DFT results

| Crystal | Space group | Theory | Result |
|---|---|---|---|
| Ag3IF2 | C2/m | r2SCAN | mean Bader basin volume (Ag) 20.8 Å³; mean Bader basin volume (I) 38.4 Å³; mean Bader basin volume (F) 13.9 Å³ |
| Bi₂ScSe₆Tl₃ | C2/m | r2SCAN+rVV10 | mean Bader basin volume (Tl) 30.2 Å³; mean Bader basin volume (Bi) 23.5 Å³; mean Bader basin volume (Sc) 11.2 Å³; mean Bader basin volume (Se) 31.7 Å³ |
| NRe₂Zr₄ | Fd-3m | r2SCAN | mean Bader charge (Zr) 1.42 e; mean Bader charge (Re) -1.90 e; mean Bader charge (N) -1.88 e |
| Rh6CuIn5 | Cmmm | r2SCAN | elastic constant (C11) 290 GPa; elastic constant (C12) 99.7 GPa; elastic constant (C13) 139 GPa; elastic constant (C22) 287 GPa; elastic constant (C23) 138 GPa; elastic constant (C33) 248 GPa |
| CsNiPu₂S₄ | Cmcm | r2SCAN | field gradient Vzz (Cs) 6.14 ×10²¹ V/m²; field gradient's asymmetry (Cs) 0.80; quadrupole coupling size (Cs) 0.509 MHz; highest NQR line (Cs) 0.102 MHz; field gradient Vzz (Ni) -7.25 ×10²¹ V/m²; field gradient's asymmetry (Ni) 0.79 |
| Ba₂NO₃P | Pnma | r2SCAN | distance to the next valence band 0.00 eV |
| Au₄LaSb | F-43m | r2SCAN | absorption of a small sphere in water (400 to 700 nm) 12 μm²/μm³; absorption of a small sphere in water (700 to 1350 nm) 3.4 μm²/μm³ |
| CuPbScSe₃ | Cmcm | r2SCAN | electrons per atom (filled shells, Pb 6s) 2.0; band centre from the valence band top (filled shells, Pb 6s) -7.98 eV; electrons per atom (filled shells, Pb 6p) 1.5; electrons per atom (filled shells, Cu 3d) 9.7; band centre from the valence band top (filled shells, Cu 3d) -2.22 eV; electrons per atom (filled shells, Sc 3d) 1.7 |
| GeNbTe | P4/nmm | r2SCAN+rVV10 | states at the Fermi level per eV per atom of its element (Ge 4s) 0.008; states at the Fermi level per eV per atom of its element (Ge 4p) 0.061; states at the Fermi level per eV per atom of its element (Nb 4d) 1.17; states at the Fermi level per eV per atom of its element (Te 5s) 0.014; states at the Fermi level per eV per atom of its element (Te 5p) 0.12 |
| AlAu₂Ca₂ | C2/c | r2SCAN | nearest neighbours (Au–Al) 2.62 Å; nearest neighbours (Ca–Au) 3.11 Å |
| Ca₃Ga₂Zn₄ | C2/m | r2SCAN | interband ε2 (3 eV) 5.5; interband ε2 (5 eV) 5.3 |
| MgP₂Sr₂ | Ibam | r2SCAN+rVV10 | electron effective mass 0.43 m_e |